We ran r2SCAN on CaRhCu (space group Imma) and found that its heat of formation is -0.35 eV atom⁻¹.
We ran r2SCAN on Ag₂HgO₄ (space group I4₁/a) and found that its m*_DOS (electrons) is 4.1 m0, its 300 K effective density of conduction-band states N_C is 2.1e+20 cm⁻³, its energy difference between the first and second conduction bands is 0.62 eV, its hole eff. mass is 4.1 m0, its hole density-of-states effective mass is 12 m0 and its effective density of states in the valence band at 300 K is 1e+21 cm⁻³.